RbMgNiF6 [Imma] / r2SCAN+U / volume 14.2 A^3/atom
dolomite-type SrSn(BO3)2 / DD-r2SCANH with spin-orbit coupling / energy by which the lowest direct gap exceeds the band gap with the DD-r2SCANH functional 0.53 eV
MgCO3 [R-3c], temperature: 300, grain: 20 / Boltzmann equation in PET-OMat, on a structure that the potential relaxed and DFT didn't / average lattice thermal conductivity at 300 K for a grain size of 20 nm (BTE, machine-learning potential) 7.56 W m-1 K-1
rock-salt HfC [Fm-3m] / phonons alone in PBEsol, at 300 K / electron MFP at 300 K 24.2 nm